Computed values

(001) Ca1 O6 V2 surface [C2/c], 8.3 Å film; r2SCAN; E_surf: 0.63 J m⁻²
(110) Al1 Pt5 surface [P4/mmm], 7.9 Å film; HSE06 (remark: doubtful: it includes the strain energy of another functional's geometry); E_surf: 1.84 J m⁻²